We ran DFT-PBEsol on Zn3Ca3B2N6 in I4mm and found that its calculated band gap is 0.00 eV. When the MoTiN2 (11-20) surface in P-6m2 (7.1 Å film) is calculated with DFT-PBE, the density of states within about 0.2 eV of the Fermi level is 0.659 states/eV per atom. We ran DFT-PBEsol on the AgLiTe (110) surface in F-43m (4.6 Å film) and found that its electron affinity is 2.95 eV. When AlTl in R-3m is calculated with MACE-MPA-0 (machine-learned potential), the volume is 24.6 Å³/atom. When a neutral Si vacancy (next to 1 Mo, 6 Si, 4 Ti and 1 W) in Ti2WMoSi4 in Pmm2 (32-atom cell, from the pure elements) is calculated with PET-MAD-S 1.6 (machine-learned potential), the formation energy is 1.91 eV. When a (100) slab of tungsten phosphide (about 11 Å thick, with C for the outermost P) is calculated with revPBE, the work function is 4.92 eV. When a sheet of InGaSe2 is calculated with DFT-r2SCAN, the ionization potential is 5.60 eV. We ran PBE+D3(BJ) on chlorine at the oxygen position (ClO) in tin monoxide in Pmn21 (1 in 16) and found that its lattice constant a is 3.379 Å, its lattice constant b is 5.789 Å, its lattice constant c is 3.964 Å, its mean distance from the doped site to its 3 nearest neighbours is 2.809 Å and its change in volume per atom is 3.568 %.